ordered Mg0.8Zn0.2Te (R-3m) / r2SCAN meta-GGA / median of the optical transition energies: 4.541 eV